crystal; case; theory; remark; result
amorphous In-Ga-Zn oxide (In:Ga:Zn = 1:1:2); "Zn atom (with a share of the trapped electrons; neighbours O at 1.91, 1.98 and 2.08 Å; nearest metal Zn at 2.61 Å; 4.59 Å from the defect) at interstitial H (charge -1; as a hydroxyl; nearest metals In at 2.5 Å, In at 2.6 Å, Zn at 2.6 Å, Zn at 2.8 Å and In at 2.9 Å)"; LAK on r2SCAN geometries; "such values missed their lab check; a learned potential made the glass; metals trap two of the electrons, and in HSE06 such forms are almost never as stable as charge +1"; "C_Q(⁶⁷Zn) 21.3 MHz; η (EFG) 0.31"
a-InGaZnO4 at a low density of 5.24 g/cm³; "Zn atom (bonded to 4 O; 2.50 Å from the defect) at an O vacancy holding two H (charge +2; as one H on metal and a hydroxyl; the missing O was bonded to 1 In, 1 Ga and 1 Zn; nearest metals Ga at 1.6 Å, Zn at 2.0 Å, Zn at 3.0 Å, In at 3.0 Å and In at 3.6 Å)"; r2SCAN meta-GGA; "such values missed their lab check; a learned potential made the glass"; "C_Q(⁶⁷Zn) -15.5 MHz; η (EFG) 0.77"
a-In–Ga–Zn–O with cation ratio In:Ga:Zn = 1:3:6; "Zn atom (bonded to 4 O; 3.37 Å from the defect) at an O vacancy holding one H (charge -1; as H on metal; the missing O was bonded to 1 In, 1 Ga and 1 Zn; nearest metals Ga at 2.1 Å, Zn at 2.3 Å, Zn at 3.1 Å, In at 3.4 Å and Zn at 3.5 Å)"; HSE06 on r2SCAN geometries; "such values missed their lab check; a learned potential made the glass; it may ionize in a larger cell; metals trap two of the electrons, and in HSE06 such forms are almost never as stable as charge +1"; C_Q(⁶⁷Zn) -14.7 MHz
a-In-Zn-O (cation ratio In:Zn = 1:3); "Zn atom (bonded to 4 O; 3.61 Å from the defect) at an O vacancy holding one H (charge -1; as H on metal; the missing O was bonded to 1 In and 3 Zn; nearest metals Zn at 1.9 Å, Zn at 2.0 Å, Zn at 2.1 Å, In at 2.1 Å and Zn at 3.0 Å)"; LAK on r2SCAN geometries; "such values missed their lab check; a learned potential made the glass; it may ionize in a larger cell; metals trap two of the electrons, and in HSE06 such forms are almost never as stable as charge +1; the sign means little, as η is near 1"; C_Q(⁶⁷Zn) 15.7 MHz
amorphous In-Ga-Zn oxide (In:Ga:Zn = 3:1:2); "Zn atom (bonded to 4 O; 3.18 Å from the defect) at interstitial H (charge -1; as H on metal; nearest metals Zn at 1.7 Å, In at 1.9 Å, Ga at 2.4 Å, Zn at 3.2 Å and In at 3.3 Å)"; LAK on r2SCAN geometries; "such values missed their lab check; a learned potential made the glass; usually not the lowest form at this charge"; C_Q(⁶⁷Zn) 25.0 MHz
amorphous In-Zn oxide (In:Zn = 1:1); "Zn atom (bonded to 4 O; 2.74 Å from the defect) at interstitial H (charge -1; as H on metal; nearest metals In at 1.8 Å, Zn at 2.3 Å, Zn at 2.7 Å, Zn at 2.9 Å and Zn at 3.0 Å)"; HSE06 on r2SCAN geometries; "such values missed their lab check; a learned potential made the glass; usually not the lowest form at this charge; includes a lasting rearrangement of the glass"; C_Q(⁶⁷Zn) 14.0 MHz
a-In–Ga–Zn–O with cation ratio In:Ga:Zn = 2:2:1; "Zn atom (bonded to 4 O; 2.93 Å from the defect) at interstitial H (charge +1; as a hydroxyl; nearest metals Ga at 2.3 Å, Zn at 2.5 Å, Zn at 2.9 Å, In at 3.0 Å and In at 3.1 Å)"; HSE06 on r2SCAN geometries; "such values missed their lab check; a learned potential made the glass; the sign means little, as η is near 1"; C_Q(⁶⁷Zn) 14.3 MHz
a-Ga-Zn-O (cation ratio Ga:Zn = 1:2); Zn atom (bonded to 4 O at 1.93 to 2.01 Å), quenched structure 2, no defects; r2SCAN meta-GGA; "such values missed their lab check; a learned potential made the glass"; "C_Q(⁶⁷Zn) 26.4 MHz; η (EFG) 0.28"
a-Ga-Zn-O (cation ratio Ga:Zn = 1:5); "Zn atom (bonded to 4 O; 2.95 Å from the defect) at interstitial H (charge -1; as H on metal; nearest metals Ga at 1.6 Å, Zn at 2.0 Å, Zn at 2.8 Å, Zn at 2.9 Å and Zn at 3.1 Å)"; HSE06 on r2SCAN geometries; "such values missed their lab check; a learned potential made the glass; usually not the lowest form at this charge; includes a lasting rearrangement of the glass"; C_Q(⁶⁷Zn) -9.6 MHz
a-In-Zn-O (cation ratio In:Zn = 2:1); "Zn atom (bonded to 4 O; 2.29 Å from the defect) at interstitial H (charge +1; as a hydroxyl; nearest metals Zn at 2.3 Å, In at 2.6 Å, In at 2.7 Å, In at 2.8 Å and In at 2.8 Å)"; LAK on r2SCAN geometries; "such values missed their lab check; a learned potential made the glass"; C_Q(⁶⁷Zn) -20.5 MHz
amorphous In-Ga-Zn oxide (In:Ga:Zn = 5:1:3); "Zn atom (neighbours O at 1.92, 1.99, 2.07 and 2.21 Å; H at 1.68 Å; nearest metal Zn at 2.77 Å; 1.68 Å from the defect) at interstitial H (charge -1; as H on metal; nearest metals Zn at 1.7 Å, In at 1.7 Å, Zn at 2.5 Å, In at 3.1 Å and In at 3.3 Å)"; r2SCAN meta-GGA; "such values missed their lab check; a learned potential made the glass; usually not the lowest form at this charge"; "C_Q(⁶⁷Zn) 24.7 MHz; η (EFG) 0.51"
a-In–Ga–Zn–O with cation ratio In:Ga:Zn = 1:2:1; Zn atom (bonded to 5 O at 1.94 to 2.44 Å), quenched structure 1, no defects; LAK on r2SCAN geometries; "such values missed their lab check; a learned potential made the glass"; C_Q(⁶⁷Zn) 20.2 MHz
a-In–Ga–Zn–O with cation ratio In:Ga:Zn = 1:1:4; "Zn atom (bonded to 4 O; 3.26 Å from the defect) at interstitial H (charge -1; as H on metal; nearest metals Zn at 1.7 Å, Zn at 1.8 Å, Zn at 2.2 Å, Zn at 2.7 Å and Zn at 2.9 Å)"; LAK on r2SCAN geometries; "such values missed their lab check; a learned potential made the glass; usually not the lowest form at this charge"; C_Q(⁶⁷Zn) -15.6 MHz
a-In–Ga–Zn–O with cation ratio In:Ga:Zn = 2:1:2; "Zn atom (bonded to 4 O; 3.83 Å from the defect) at an O vacancy (charge +2; the missing O was bonded to 3 In; nearest metals In at 2.5 Å, In at 2.5 Å, In at 2.5 Å, In at 3.3 Å and Zn at 3.4 Å)"; r2SCAN meta-GGA; "such values missed their lab check; a learned potential made the glass; includes a lasting rearrangement of the glass"; "C_Q(⁶⁷Zn) -24.4 MHz; η (EFG) 0.58"
a-In–Ga–Zn–O with cation ratio In:Ga:Zn = 1:3:2; Zn atom (bonded to 4 O at 1.98 to 2.07 Å), quenched structure 3, no defects; HSE06 on r2SCAN geometries; "such values missed their lab check; a learned potential made the glass"; C_Q(⁶⁷Zn) 13.6 MHz
amorphous In-Ga-Zn oxide (In:Ga:Zn = 2:1:3); Zn atom (bonded to 4 O at 1.84 to 2.10 Å), defect-free, quenched sample 2; LAK on r2SCAN geometries; "such values missed their lab check; a learned potential made the glass"; C_Q(⁶⁷Zn) -32.1 MHz